compound	symmetry	case	functional	remark	highest zone-center phonon [cm-1]
Sc4InAlN6	C2/m	+2% uniaxial strain along [001]	PBE	without LO-TO splitting	649
Sn2GeSiO8	Cmmm	-	rigid-ion Morse (force field)	without LO-TO splitting	932
TlLi2CuS2	P-6m2	-	PET-OMAD-S (machine-learned potential)	without LO-TO splitting	327
α-PbO	-	-1.5% biaxial strain in the (001) plane, other dimensions held	rev-vdW-DF2	without LO-TO splitting	419
Al3BiO6	R3	-	SevenNet-0 (machine-learned potential)	without LO-TO splitting	730
orthorhombic RuB2	-	+2% uniaxial strain along [001]	PBEsol	without LO-TO splitting	848
MgZr	Pm-3m	-	WC	without LO-TO splitting	277
CuTi	P-6m2	-1.6% biaxial strain in the (0001) plane	MACE-MPA-0 (machine-learned potential)	without LO-TO splitting	228
ScSrGeH	P-6m2	-	PET-OMat-S+D3(BJ) (machine-learned potential)	without LO-TO splitting	822
HgMg2S2Se	Cm	on the lattice of Cd2HgS2Se	MACE-MPA-0 (machine-learned potential)	without LO-TO splitting	275
BiSbTe3	-	isolated sheet, +6% biaxial strain in its plane	PBE+D3	without LO-TO splitting	141
MgPb4SSe4	I4mm	-	MACE-MPA-0 (machine-learned potential)	without LO-TO splitting	250